DFT results

Calculations on Ir_Co in orthorhombic AgCoF4 in Cmmm (1 out of 4) with r2SCANh (remark: not the ground state) yield a net magnetic moment of the simulation cell (spin only) of 12 Bohr magnetons and a maximum atom-resolved spin moment of 3.229 Bohr magnetons.
With rVV10, we obtain for monoclinic TaSn3S2Se6 in P2/m a N(E) within ~0.4 eV of E_F of 0.285 states/eV per atom, a G_H of 17.55 GPa, a Young's modulus (Voigt–Reuss–Hill average) of 44.81 GPa and a polycrystalline Poisson's ratio ν (Hill average) of 0.277.
With DFT (PBEsol), we obtain for the (100) surface of tetragonal zircon BiVO4 in I41/amd (3.7 Å film) a γ_surf of 0.38 J m⁻².
With HSE06 hybrid DFT, we obtain for Ni_Pt in tetragonal Zr4PtAg in P4/mmm (1 out of 4) a substitutional energy of 1.64 eV.
With rVV10, we obtain for rhombohedral CaMgP2Se6 in R3 a calculated smallest direct gap of 2.013 eV.
Calculations on Sb_As (6-fold site) in orthorhombic SrCaZnAs2 in Cmc21 (1 out of 12) with r2SCAN meta-GGA yield a substitutional energy of 0.55 eV.
With DFT-LDA, we obtain for a monoclinic MgZr2(10-11) slab in C2/m (5.5 Å thick film) a WF of 3.70 eV.
Calculations on Cd_Al (next to 6 Al, 3 Co, 2 Rh and 3 Ru) in trigonal RuRhCoAl3 in P3m1 (1 out of 18) with r2SCAN meta-GGA yield a cell parameter a of 4.164 Å, a c-axis lattice parameter of 5.114 Å, a mean dopant–neighbour distance over the 14 closest atoms of 2.757 Å and a ΔV_atom/V_atom of 1.491 %.